Relaxed structures from a DFT study of these cases:
- an N vacancy with added 2 F near the interface of Al2O3 on GaN(0001)
- an N vacancy near the interface of Al2O3 on GaN(0001)

They can include metastable forms and reference structures, such as a clean host or a free molecule. Learned potentials proposed many of the starting structures, and made any amorphous part.

A periodic cell (Al52F2Ga75H4N74O79, charge +1), relaxed in r2SCAN:
286
Lattice="11.4785 0 0 -0.4415 11.47 0 -0.3313 -0.3754 23.6772" pbc="T T T"
N 0.776 10.092 0.029
N 8.707 2.486 0.121
N 5.549 3.272 0.053
N 2.498 4.007 0.07
N 10.899 4.791 0.125
N 6.521 0.186 0.239
N 0.305 1.702 0.189
N 4.73 6.258 0.189
N 1.648 7.059 0.243
N 6.959 8.546 0.165
N 3.894 9.361 0.185
N 10.011 7.839 0.292
N 9.144 10.895 0.28
F 7.837 5.527 0.43
Ga 5.119 1.481 0.684
Ga 2.137 2.196 0.699
Ga 2.53 10.629 0.739
Ga 10.449 3.005 0.789
Ga 7.254 3.531 0.8
Ga 4.263 4.471 0.792
Ga 1.216 5.233 0.795
Ga 3.431 7.586 0.817
Ga 0.334 8.385 0.829
Ga 5.643 9.861 0.823
Ga 10.956 11.346 0.796
Ga 8.287 0.717 0.856
Ga 9.771 6.08 0.934
Ga 6.356 6.92 0.912
Ga 8.669 9.107 0.907
N 5.165 1.447 2.678
N 2.093 2.207 2.671
N 10.481 2.979 2.732
N 7.376 3.73 2.717
N 4.275 4.503 2.747
N 1.199 5.268 2.738
N 2.524 10.624 2.704
N 10.938 11.38 2.737
N 8.272 0.699 2.78
N 9.6 6.027 2.807
N 6.499 6.802 2.792
N 3.413 7.567 2.754
N 0.33 8.335 2.763
N 8.706 9.099 2.821
N 5.634 9.86 2.76
Ga 6.488 0.193 3.381
Ga 3.41 0.937 3.351
Ga 0.342 1.698 3.369
Ga 8.721 2.476 3.409
Ga 5.595 3.215 3.372
Ga 2.517 3.976 3.38
Ga 10.938 4.737 3.431
Ga 7.817 5.504 3.395
Ga 4.711 6.276 3.41
Ga 1.648 7.049 3.403
Ga 10.048 7.836 3.438
Ga 3.85 9.364 3.379
Ga 0.782 10.119 3.407
Ga 9.169 10.897 3.414
Ga 6.943 8.603 3.45
N 6.505 0.185 5.322
N 3.407 0.939 5.305
N 0.332 1.695 5.319
N 8.727 2.472 5.345
N 5.626 3.228 5.313
N 2.519 3.986 5.329
N 7.833 5.521 5.326
N 4.739 6.295 5.339
N 1.647 7.044 5.343
N 3.853 9.359 5.324
N 0.769 10.107 5.345
N 10.929 4.75 5.362
N 10.048 7.814 5.364
N 6.954 8.596 5.371
N 9.171 10.886 5.352
Ga 4.294 4.5 5.949
Ga 11.379 -0.082 6.004
Ga 8.273 0.68 5.981
Ga 5.169 1.446 5.963
Ga 2.088 2.201 5.987
Ga 10.499 2.96 6.003
Ga 7.39 3.739 5.975
Ga 1.213 5.265 6.01
Ga 9.597 6.027 5.99
Ga 6.514 6.801 5.975
Ga 3.412 7.576 5.971
Ga 0.336 8.327 6.006
Ga 8.733 9.102 6.003
Ga 5.615 9.877 5.979
Ga 2.53 10.632 5.982
N 8.283 0.67 7.922
N 5.164 1.45 7.9
N 2.086 2.2 7.938
N 10.511 2.953 7.949
N 7.404 3.741 7.912
N 4.302 4.513 7.88
N 9.597 6.022 7.927
N 6.531 6.817 7.906
N 3.415 7.577 7.908
N 0.339 8.314 7.948
N 8.755 9.095 7.938
N 5.62 9.885 7.915
N 2.522 10.628 7.923
N -0.084 -0.095 7.95
N 1.208 5.263 7.968
Ga 5.622 3.233 8.514
Ga 4.757 6.303 8.501
Ga 6.967 8.621 8.53
Ga 6.502 0.205 8.568
Ga 3.412 0.93 8.587
Ga 0.34 1.667 8.638
Ga 8.729 2.452 8.552
Ga 2.562 3.977 8.552
Ga 10.896 4.75 8.592
Ga 7.832 5.531 8.571
Ga 1.669 7.059 8.589
Ga 10.058 7.791 8.597
Ga 3.852 9.367 8.551
Ga 0.78 10.086 8.623
Ga 9.187 10.885 8.593
N 5.624 3.253 10.433
N 4.775 6.323 10.417
N 6.483 0.253 10.507
N 3.392 0.922 10.533
N 8.738 2.454 10.481
N 2.598 3.974 10.503
N 7.81 5.538 10.524
N 10.066 7.758 10.54
N 6.983 8.67 10.454
N 3.849 9.377 10.483
N 9.212 10.895 10.532
N 0.339 1.635 10.622
N 10.874 4.747 10.559
N 1.696 7.032 10.562
N 0.793 10.023 10.579
Ga 7.389 3.721 11.042
Ga 1.225 5.218 11.003
Ga 10.474 2.929 11.145
Ga 4.373 4.559 11.072
Ga 6.505 6.872 11.077
Ga 3.486 7.592 11.094
Ga 8.769 9.117 11.092
Ga 5.627 9.927 11.068
Ga 8.274 0.674 11.187
Ga 5.137 1.518 11.166
Ga 2.118 2.209 11.194
Ga 2.531 10.61 11.208
Ga 9.534 6.026 11.273
Ga 0.337 8.24 11.253
Ga -0.515 11.275 11.309
H 8.306 0.623 12.719
O 1.137 5.031 12.831
O 6.584 7.394 12.837
O 4.768 1.928 12.94
O 7.317 3.359 12.854
O 4.792 4.785 12.91
O 3.889 7.519 12.892
O 9.077 8.983 12.916
O 5.333 10.011 12.879
O 1.826 2.438 13.027
O 10.405 3.004 13.075
O 9.043 6.153 13.122
O 0.243 7.859 13.15
O -0.246 10.722 13.104
O 2.554 10.824 13.081
Al 5.607 3.297 13.723
Al 8.145 7.689 13.651
Al 0.524 3.595 13.78
Al 5.301 8.403 13.809
Al 8.728 2.897 13.87
Al 4.057 6.077 13.912
Al 0.878 6.392 13.923
Al 4.156 10.911 13.94
Al 10.578 9.207 14.067
Al 1.143 11.129 14.312
Al 2.857 2.371 14.484
O 8.674 1.333 14.754
O -0.254 5.245 14.807
O 2.459 6.197 14.761
O 6.976 8.639 14.845
Al 9.376 5.754 14.887
O 5.549 0.473 15.006
O 4.12 3.569 14.957
O 4.262 9.434 14.976
O 8.987 4.042 15.136
O 5.098 6.871 15.07
O 9.688 7.66 15.063
O 3.069 0.714 15.186
O 0.446 0.772 15.217
O 6.68 2.963 15.18
O 0.743 9.607 15.222
O 9.453 10.266 15.22
O 1.38 3.139 15.34
Al 10.168 0.52 15.381
Al 7.035 1.178 15.581
O 7.561 5.969 15.636
Al 7.963 9.669 15.926
Al 6.53 7.335 16.122
Al 7.468 4.234 16.216
Al 4.509 0.837 16.486
Al 2.462 6.511 16.505
Al 0.634 2.01 16.64
Al -0.094 5.108 16.603
O 7.242 11.104 16.56
Al 4.291 3.937 16.676
Al 4.113 9.168 16.666
O 10.33 1.508 16.837
O 9.79 5.889 16.889
O 0.772 6.576 16.861
Al 9.677 7.683 16.947
O 2.64 8.225 16.865
Al 1.014 9.087 16.883
O 8.014 8.3 17.059
O 6.14 1.462 17.2
O 3.771 2.347 17.241
O 5.891 4.478 17.236
O 3.205 5.187 17.41
O 5.372 8.067 17.36
O 10.796 8.972 17.414
O 0.067 3.619 17.507
O 3.994 10.759 17.47
O 8.531 3.878 17.7
Al 9.491 2.468 18.027
Al 7.113 0.367 18.074
O 1.513 1.405 18.144
Al 9.084 5.473 18.53
O 1.58 9.847 18.49
O 8.474 1.173 18.75
Al 3.176 2.295 18.905
Al 5.926 4.525 19.016
O 9.763 7.298 18.959
Al 5.104 7.637 19.061
Al 10.261 9.291 19.105
Al 1.523 -0.041 19.22
O 7.492 5.646 19.343
O 5.895 10.805 19.272
O -0.644 11.03 19.315
Al 0.254 3.515 19.379
O 2.069 3.673 19.408
O 10.64 4.996 19.438
Al 2.968 5.272 19.384
O 4.687 5.965 19.402
O 8.675 10.123 19.412
Al 4.077 10.642 19.367
O 10.519 2.231 19.491
O 1.679 6.616 19.471
O 3.77 8.781 19.45
O 3.376 0.601 19.617
O 4.634 3.321 19.621
Al 9.845 0.512 19.683
Al 1.962 8.423 19.655
F 7.073 3.432 19.846
Al -0.189 6.682 19.818
Al 7.093 9.706 19.905
O 6.486 8.111 19.984
O 0.126 8.522 20.098
Al 7.576 5.084 21.038
O 1.569 -0.299 21.151
O 0.472 3.651 21.335
O 3.071 5.121 21.325
O 3.961 10.604 21.331
O 9.269 0.644 21.42
Al 5.209 2.913 21.422
O 2.037 8.615 21.487
O 6.536 1.794 21.596
O 3.394 2.281 21.591
O 8.844 3.899 21.598
O 5.886 4.758 21.607
O 10.75 6.318 21.558
Al 3.161 0.453 21.665
Al 0.468 9.562 21.746
O 7.236 9.714 21.682
Al 2.206 3.638 21.831
O 7.96 6.752 21.789
O 4.829 7.606 21.779
O 9.991 9.216 21.762
Al 8.203 2.103 21.892
Al 10.528 4.53 21.903
Al 6.621 8.013 21.88
Al 4.516 5.857 21.986
Al 3.664 8.98 21.996
Al 9.564 7.484 22.132
Al 8.754 10.469 22.129
H -0.052 1.31 22.844
H 6.22 -0.165 22.893
H 1.324 6.715 22.899
N 3.07 0.511 23.656

A periodic cell (Al52F2Ga75H4N74O79, charge +1), relaxed in r2SCAN:
286
Lattice="11.4785 0 0 -0.4415 11.47 0 -0.3313 -0.3754 23.6772" pbc="T T T"
N 0.794 10.108 0.03
N 8.742 2.497 0.076
N 5.551 3.292 0.05
N 2.519 3.993 0.09
N 10.946 4.796 0.122
N 4.733 6.286 0.077
N 6.532 0.198 0.246
N 0.325 1.706 0.188
N 1.663 7.067 0.234
N 6.98 8.564 0.179
N 3.897 9.394 0.189
N 10.034 7.845 0.295
N 9.15 10.902 0.271
F 7.869 5.544 0.421
Ga 5.135 1.492 0.682
Ga 2.146 2.197 0.718
Ga 2.54 10.652 0.735
Ga 8.303 0.745 0.829
Ga 10.462 3.013 0.769
Ga 7.293 3.535 0.758
Ga 4.285 4.534 0.758
Ga 1.242 5.243 0.796
Ga 3.46 7.591 0.77
Ga 0.358 8.396 0.824
Ga 5.656 9.874 0.819
Ga 10.96 11.352 0.786
Ga 9.799 6.079 0.92
Ga 6.336 6.921 0.861
Ga 8.687 9.114 0.907
N 5.173 1.462 2.671
N 2.104 2.216 2.68
N 10.495 2.99 2.722
N 7.387 3.739 2.687
N 4.289 4.524 2.723
N 1.216 5.279 2.737
N 3.428 7.579 2.726
N 2.534 10.643 2.7
N 10.948 11.389 2.73
N 8.285 0.713 2.765
N 9.615 6.034 2.795
N 6.504 6.81 2.756
N 0.346 8.347 2.758
N 8.721 9.108 2.819
N 5.645 9.873 2.757
Ga 5.607 3.235 3.347
Ga 6.502 0.206 3.365
Ga 3.423 0.949 3.351
Ga 0.347 1.707 3.361
Ga 8.731 2.49 3.389
Ga 2.537 3.991 3.367
Ga 10.952 4.746 3.418
Ga 7.824 5.516 3.365
Ga 4.724 6.293 3.392
Ga 1.669 7.063 3.388
Ga 10.062 7.843 3.424
Ga 6.951 8.605 3.426
Ga 3.86 9.373 3.359
Ga 0.793 10.132 3.398
Ga 9.177 10.909 3.399
N 6.512 0.195 5.311
N 3.417 0.949 5.303
N 0.339 1.704 5.313
N 8.732 2.486 5.33
N 5.631 3.241 5.295
N 2.53 3.997 5.321
N 7.837 5.531 5.305
N 4.746 6.307 5.327
N 1.659 7.057 5.334
N 3.859 9.368 5.311
N 0.78 10.118 5.338
N 9.18 10.895 5.341
N 10.937 4.76 5.352
N 10.058 7.823 5.353
N 6.96 8.601 5.353
Ga 5.178 1.459 5.949
Ga 4.303 4.513 5.937
Ga 11.387 -0.074 5.991
Ga 8.282 0.691 5.958
Ga 2.095 2.211 5.974
Ga 10.504 2.97 5.985
Ga 7.393 3.751 5.956
Ga 1.221 5.278 5.994
Ga 9.601 6.037 5.971
Ga 6.519 6.81 5.96
Ga 3.421 7.588 5.963
Ga 0.344 8.336 5.992
Ga 8.739 9.109 5.982
Ga 5.622 9.884 5.958
Ga 2.541 10.64 5.973
N -0.076 -0.089 7.941
N 8.292 0.678 7.9
N 5.17 1.458 7.891
N 2.089 2.208 7.929
N 10.512 2.961 7.935
N 7.397 3.751 7.901
N 4.305 4.522 7.874
N 9.595 6.034 7.912
N 6.529 6.825 7.897
N 3.421 7.59 7.907
N 0.343 8.325 7.936
N 8.757 9.099 7.922
N 5.626 9.889 7.899
N 2.534 10.639 7.917
N 1.209 5.276 7.956
Ga 6.514 0.208 8.536
Ga 8.726 2.462 8.524
Ga 5.618 3.238 8.508
Ga 2.559 3.988 8.533
Ga 4.757 6.311 8.497
Ga 6.971 8.628 8.517
Ga 3.416 0.941 8.579
Ga 0.342 1.675 8.62
Ga 10.894 4.76 8.568
Ga 7.831 5.54 8.556
Ga 1.671 7.073 8.577
Ga 10.062 7.801 8.583
Ga 3.862 9.38 8.551
Ga 0.794 10.094 8.609
Ga 9.19 10.887 8.568
N 5.602 3.247 10.443
N 4.767 6.325 10.425
N 6.983 8.674 10.446
N 6.507 0.249 10.471
N 3.397 0.942 10.535
N 8.723 2.466 10.452
N 2.583 3.986 10.485
N 10.862 4.755 10.535
N 7.798 5.545 10.512
N 10.07 7.768 10.533
N 3.861 9.397 10.493
N 9.213 10.889 10.508
N 0.334 1.64 10.614
N 1.695 7.048 10.553
N 0.817 10.031 10.565
Ga 7.374 3.729 11.026
Ga 1.212 5.234 10.973
Ga 5.165 1.486 11.135
Ga 10.456 2.936 11.109
Ga 4.351 4.562 11.063
Ga 6.499 6.884 11.069
Ga 3.482 7.609 11.088
Ga 8.768 9.116 11.09
Ga 5.643 9.941 11.068
Ga 8.288 0.682 11.153
Ga 2.106 2.227 11.18
Ga 2.543 10.632 11.228
Ga 9.527 6.035 11.254
Ga 0.338 8.256 11.255
Ga -0.517 11.265 11.269
H 8.358 0.652 12.685
O 7.258 3.349 12.829
O 1.089 5.046 12.794
O 6.529 7.408 12.833
O 4.7 4.694 12.942
O 3.877 7.555 12.893
O 9.04 8.957 12.919
O 5.376 10.108 12.89
O 4.944 1.644 12.995
O 1.834 2.514 13.019
O 10.346 2.999 13.037
O -0.263 10.631 13.034
O 9.008 6.155 13.097
O 2.577 10.909 13.106
O 0.234 7.852 13.155
Al 5.558 3.201 13.729
Al 0.441 3.626 13.729
Al 8.091 7.672 13.652
Al 8.659 2.872 13.836
Al 5.268 8.484 13.817
Al 4.061 6.097 13.891
Al 0.875 6.385 13.914
Al 4.252 11.145 13.906
Al 10.542 9.176 14.063
Al 1.09 11.129 14.236
Al 2.711 2.461 14.554
O 8.544 1.319 14.732
O 2.462 6.156 14.732
O -0.291 5.239 14.759
Al 9.379 5.754 14.844
O 6.947 8.639 14.846
O 0.342 0.838 14.941
O 4.086 3.477 15.042
O 4.293 9.574 14.973
O 8.966 4.038 15.085
O 5.06 6.901 15.079
O 9.683 7.63 15.076
Al 10.094 0.527 15.221
O 2.851 0.81 15.236
O 6.644 2.988 15.157
O 0.691 9.656 15.22
O 9.398 10.265 15.206
O 5.376 0.638 15.303
O 1.256 3.218 15.342
O 7.55 5.995 15.587
Al 6.965 1.278 15.729
Al 7.911 9.682 15.932
Al 7.48 4.261 16.129
Al 6.502 7.34 16.128
Al 4.088 0.786 16.545
Al 0.595 1.897 16.504
Al 2.495 6.472 16.485
O 7.059 11.078 16.523
O 10.32 1.513 16.641
Al -0.085 4.98 16.551
Al 4.101 9.181 16.646
Al 4.381 3.922 16.761
O 2.615 8.216 16.771
O 9.778 5.78 16.889
O 0.821 6.395 16.865
Al 1.007 9.102 16.859
Al 9.636 7.599 16.965
O 7.991 8.292 17.055
O 6.014 4.392 17.259
O 3.331 5.232 17.446
O 5.33 8.049 17.374
O 10.807 8.856 17.406
O 6.603 1.808 17.517
O 3.929 2.33 17.452
O -0.006 3.508 17.526
O 3.954 10.768 17.506
O 8.49 3.705 17.692
O 1.484 1.11 17.796
Al 9.668 2.377 17.977
Al 7.26 0.327 18.11
O 1.578 9.781 18.468
O 8.795 0.901 18.563
Al 9.151 5.356 18.576
Al 6.723 3.423 18.663
O 9.734 7.177 18.945
Al 1.567 -0.057 19.104
Al 5.067 7.628 19.094
Al 10.305 9.249 19.087
Al 3.6 2.364 19.233
O 2.224 3.601 19.347
O 5.951 10.785 19.26
O -0.574 10.944 19.319
Al 0.359 3.463 19.385
O 7.597 5.165 19.421
Al 2.926 5.328 19.395
Al 4.118 10.64 19.395
O 10.666 2.141 19.486
O 10.712 4.92 19.463
O 1.637 6.612 19.458
O 3.767 8.824 19.45
O 8.734 9.989 19.457
O 3.373 0.592 19.588
Al 9.984 0.458 19.728
O 5.179 3.087 19.715
O 4.467 6.141 19.744
Al 1.959 8.413 19.663
Al -0.193 6.644 19.815
F 7.794 2.657 19.929
Al 7.13 9.63 19.881
O 6.512 8.039 19.96
O 0.11 8.474 20.104
O 1.586 -0.287 21.138
Al 7.585 5.168 21.152
O 0.517 3.623 21.319
O 3.007 5.073 21.348
O 3.983 10.637 21.329
O 9.3 0.633 21.395
O 3.437 2.305 21.457
O 2.045 8.635 21.482
Al 5.32 2.933 21.629
O 10.759 6.312 21.554
Al 3.16 0.451 21.658
O 8.853 3.98 21.694
O 5.945 4.744 21.696
Al 4.526 5.907 21.704
Al 0.473 9.586 21.744
O 7.233 9.724 21.66
O 6.535 1.72 21.772
Al 8.211 2.136 21.762
O 7.983 6.822 21.779
O 4.861 7.697 21.822
O 10.023 9.234 21.793
Al 2.215 3.619 21.887
Al 10.56 4.526 21.895
Al 6.624 8.052 21.912
Al 3.672 9.017 22.004
Al 9.604 7.505 22.138
Al 8.755 10.469 22.119
H -0.024 1.312 22.843
H 6.232 -0.123 22.9
H 1.332 6.71 22.89
N 3.085 0.542 23.636

A periodic cell (Al52F2Ga75H4N74O79, net moment 1 μB), relaxed in r2SCAN:
286
Lattice="11.4785 0 0 -0.4415 11.47 0 -0.3313 -0.3754 23.6772" pbc="T T T"
N 5.549 3.291 0.036
N 0.794 10.11 0.024
N 8.743 2.495 0.069
N 2.521 3.993 0.086
N 10.95 4.796 0.123
N 4.73 6.288 0.068
N 6.531 0.199 0.242
N 0.325 1.706 0.185
N 1.663 7.068 0.231
N 6.978 8.566 0.175
N 3.897 9.395 0.189
N 10.036 7.847 0.291
N 9.15 10.902 0.271
F 7.869 5.544 0.395
Ga 5.135 1.493 0.681
Ga 2.146 2.197 0.717
Ga 2.539 10.654 0.735
Ga 8.303 0.746 0.83
Ga 10.461 3.013 0.77
Ga 7.295 3.546 0.753
Ga 4.288 4.535 0.754
Ga 1.244 5.244 0.798
Ga 3.459 7.59 0.771
Ga 0.358 8.397 0.824
Ga 5.657 9.875 0.82
Ga 10.961 11.353 0.787
Ga 9.792 6.079 0.918
Ga 6.343 6.914 0.856
Ga 8.686 9.112 0.908
N 5.173 1.464 2.669
N 2.104 2.216 2.678
N 10.494 2.99 2.721
N 7.386 3.74 2.686
N 4.29 4.525 2.719
N 1.217 5.28 2.738
N 3.428 7.58 2.726
N 2.534 10.644 2.699
N 10.948 11.39 2.73
N 8.284 0.714 2.765
N 9.615 6.036 2.796
N 6.503 6.811 2.756
N 0.346 8.348 2.758
N 8.72 9.109 2.82
N 5.645 9.876 2.757
Ga 5.608 3.237 3.347
Ga 6.502 0.209 3.366
Ga 3.423 0.95 3.351
Ga 0.347 1.708 3.361
Ga 8.73 2.493 3.39
Ga 2.538 3.991 3.367
Ga 10.951 4.747 3.419
Ga 7.823 5.517 3.365
Ga 4.725 6.294 3.392
Ga 1.669 7.064 3.389
Ga 10.062 7.843 3.426
Ga 6.95 8.605 3.427
Ga 3.86 9.373 3.361
Ga 0.793 10.133 3.399
Ga 9.177 10.91 3.4
N 6.512 0.195 5.314
N 3.418 0.948 5.306
N 0.34 1.704 5.316
N 8.732 2.486 5.334
N 5.631 3.24 5.299
N 2.531 3.997 5.323
N 7.837 5.532 5.308
N 4.746 6.306 5.33
N 1.66 7.057 5.337
N 3.86 9.368 5.314
N 0.78 10.118 5.341
N 9.181 10.895 5.344
N 10.938 4.76 5.356
N 10.059 7.824 5.357
N 6.96 8.602 5.357
Ga 5.179 1.459 5.95
Ga 4.303 4.513 5.939
Ga 11.388 -0.073 5.992
Ga 8.283 0.692 5.96
Ga 2.096 2.211 5.974
Ga 10.505 2.97 5.986
Ga 7.394 3.752 5.957
Ga 1.222 5.278 5.994
Ga 9.601 6.037 5.971
Ga 6.519 6.811 5.961
Ga 3.422 7.588 5.964
Ga 0.345 8.337 5.993
Ga 8.739 9.109 5.984
Ga 5.623 9.884 5.96
Ga 2.541 10.64 5.974
N -0.077 -0.089 7.946
N 8.292 0.678 7.905
N 5.17 1.458 7.896
N 2.089 2.208 7.933
N 10.512 2.961 7.94
N 7.396 3.752 7.906
N 4.305 4.523 7.88
N 9.595 6.034 7.917
N 6.528 6.826 7.902
N 3.421 7.591 7.913
N 0.342 8.326 7.942
N 8.757 9.1 7.927
N 5.625 9.889 7.904
N 2.533 10.639 7.922
N 1.209 5.276 7.961
Ga 6.514 0.208 8.537
Ga 8.727 2.462 8.525
Ga 5.618 3.239 8.51
Ga 2.559 3.988 8.534
Ga 4.757 6.311 8.499
Ga 6.97 8.628 8.518
Ga 3.416 0.94 8.58
Ga 0.342 1.676 8.621
Ga 10.894 4.76 8.569
Ga 7.831 5.541 8.557
Ga 1.671 7.073 8.579
Ga 10.062 7.802 8.585
Ga 3.862 9.38 8.552
Ga 0.794 10.094 8.611
Ga 9.19 10.888 8.569
N 5.601 3.246 10.448
N 4.766 6.324 10.43
N 6.508 0.249 10.476
N 3.398 0.941 10.54
N 8.724 2.467 10.456
N 2.584 3.984 10.49
N 10.862 4.754 10.54
N 7.798 5.545 10.517
N 10.07 7.768 10.538
N 6.983 8.674 10.451
N 3.862 9.397 10.498
N 9.213 10.888 10.513
N 0.334 1.638 10.62
N 1.695 7.048 10.56
N 0.817 10.03 10.57
Ga 7.374 3.729 11.026
Ga 1.211 5.233 10.973
Ga 5.165 1.485 11.137
Ga 10.457 2.936 11.109
Ga 4.35 4.561 11.065
Ga 6.499 6.884 11.069
Ga 3.481 7.609 11.089
Ga 8.769 9.116 11.09
Ga 5.643 9.942 11.069
Ga 8.289 0.682 11.153
Ga 2.106 2.225 11.179
Ga 2.542 10.631 11.229
Ga 9.527 6.034 11.255
Ga 0.339 8.255 11.257
Ga -0.516 11.265 11.27
H 8.358 0.654 12.686
O 7.256 3.346 12.832
O 1.09 5.043 12.797
O 6.526 7.408 12.836
O 4.701 4.693 12.948
O 3.877 7.557 12.898
O 9.038 8.958 12.923
O 5.377 10.11 12.894
O 4.944 1.639 13.001
O 1.835 2.51 13.022
O 10.346 2.995 13.042
O -0.264 10.628 13.039
O 9.003 6.156 13.103
O 2.576 10.909 13.112
O 0.232 7.85 13.163
Al 5.558 3.199 13.73
Al 0.443 3.621 13.728
Al 8.089 7.672 13.652
Al 8.66 2.869 13.835
Al 5.266 8.485 13.817
Al 4.062 6.098 13.891
Al 0.874 6.382 13.914
Al 4.252 11.148 13.906
Al 10.541 9.173 14.063
Al 1.089 11.129 14.237
Al 2.713 2.46 14.555
O 8.541 1.318 14.735
O 2.462 6.154 14.732
O -0.292 5.236 14.76
Al 9.378 5.753 14.847
O 6.946 8.64 14.848
O 0.34 0.839 14.939
O 4.086 3.474 15.046
O 4.294 9.574 14.976
O 8.962 4.037 15.083
O 5.058 6.899 15.082
O 9.682 7.63 15.079
Al 10.093 0.527 15.219
O 2.849 0.811 15.24
O 6.641 2.987 15.159
O 0.691 9.658 15.222
O 9.396 10.265 15.209
O 5.373 0.638 15.309
O 1.257 3.217 15.342
O 7.548 5.993 15.591
Al 6.962 1.278 15.732
Al 7.91 9.68 15.934
Al 7.478 4.259 16.13
Al 6.501 7.339 16.129
Al 0.595 1.896 16.502
Al 2.495 6.471 16.484
O 7.056 11.076 16.524
Al 4.084 0.786 16.55
O 10.319 1.514 16.638
Al -0.086 4.979 16.551
Al 4.1 9.18 16.648
Al 4.38 3.918 16.764
O 2.614 8.215 16.768
O 9.777 5.78 16.884
O 0.822 6.394 16.863
Al 1.007 9.102 16.86
Al 9.636 7.599 16.967
O 7.989 8.289 17.054
O 6.014 4.39 17.26
O 3.331 5.231 17.442
O 5.33 8.048 17.373
O 10.807 8.856 17.405
O 6.604 1.807 17.517
O 3.928 2.329 17.458
O -0.006 3.504 17.52
O 3.954 10.766 17.505
O 8.491 3.706 17.688
O 1.482 1.101 17.789
Al 9.67 2.379 17.975
Al 7.262 0.327 18.111
O 1.578 9.78 18.465
O 8.798 0.903 18.558
Al 9.151 5.357 18.573
Al 6.723 3.426 18.667
O 9.733 7.178 18.939
Al 1.568 -0.058 19.104
Al 5.067 7.628 19.094
Al 10.303 9.248 19.087
Al 3.601 2.365 19.245
O 2.223 3.602 19.336
O 5.951 10.785 19.258
O -0.576 10.943 19.314
Al 0.36 3.467 19.383
O 10.718 4.925 19.443
O 7.599 5.165 19.419
Al 2.927 5.327 19.396
O 3.766 8.824 19.438
O 8.729 9.988 19.435
Al 4.118 10.639 19.395
O 10.67 2.141 19.481
O 1.639 6.612 19.453
O 3.373 0.589 19.58
Al 9.985 0.458 19.725
O 5.182 3.089 19.714
O 4.468 6.14 19.738
Al 1.96 8.413 19.661
Al -0.192 6.643 19.811
F 7.799 2.658 19.921
Al 7.131 9.63 19.878
O 6.513 8.04 19.954
O 0.111 8.471 20.097
O 1.587 -0.289 21.127
Al 7.588 5.17 21.153
O 0.517 3.631 21.309
O 3.009 5.07 21.339
O 3.981 10.635 21.322
O 9.301 0.63 21.388
O 3.431 2.304 21.439
O 10.755 6.309 21.545
O 2.047 8.637 21.476
Al 5.324 2.934 21.635
Al 3.158 0.45 21.658
O 8.858 3.979 21.686
O 5.945 4.746 21.688
Al 4.525 5.907 21.709
Al 0.474 9.586 21.744
O 7.237 9.725 21.653
O 6.537 1.717 21.758
Al 8.213 2.134 21.767
O 7.985 6.827 21.769
O 4.86 7.701 21.812
O 10.021 9.236 21.78
Al 2.213 3.62 21.887
Al 10.562 4.526 21.906
Al 6.625 8.054 21.915
Al 3.671 9.018 22.01
Al 9.606 7.506 22.138
Al 8.756 10.471 22.123
H -0.025 1.312 22.84
H 6.233 -0.122 22.897
H 1.331 6.71 22.887
N 3.084 0.542 23.628
